r²SCAN+rVV10 gives a surface Zr atom (bonded to 6 O, and to O of the adsorbate; 1.5 Å below the adsorbate-free surface's top heavy atom; one of 2 alike) beside reacted hexafluoroacetylacetone (enol) (split into C5HF6O2 (on Zr) and H (on O)) on ZrO2(-111) (monoclinic, hydroxylated, bridging OH at 4.5 nm⁻²) (coverage 0.75 × 10¹⁴ cm⁻²) (remark: other products may be lower) a Zr-O bond length (min) of 2.05 Å, a largest bonded Zr–O distance of 2.29 Å and a Zr–O bond length to the adsorbate of 2.39 Å.